1. Sr2La2In3 (R-3m): r2SCAN (remark: metallic, and in good metals electrons carry most of the heat) bulk modulus divided by modulus of rigidity 2.76, P-wave velocity VP 2.99 km/s, vt 1.48 km/s, Debye-averaged speed of sound 1.66 km/s, Debye temperature θD 150 K, glass limit of κ_lat 0.30 W/mK
2. Al4InRhY (#123): r2SCAN absorptive part ε2 of the interband dielectric function averaged from 800 to 2500 nm 20
3. Ga5FeU (#123): r2SCAN n(Ga 4s) per atom summed over filled states 1.0, band center ε_4s − EF of occupied Ga states -6.28 eV, n(Ga 4p) per atom summed over filled states 1.9, band center ε_4p − EF of occupied Ga states -3.29 eV
4. Al4Sc4Y5 (#12): r2SCAN orbital-resolved DOS at EF for Y 4d (eV⁻¹ per Y atom) 0.83, orbital-resolved DOS at EF for Sc 3d (eV⁻¹ per Sc atom) 0.99, orbital-resolved DOS at EF for Al 3p (eV⁻¹ per Al atom) 0.31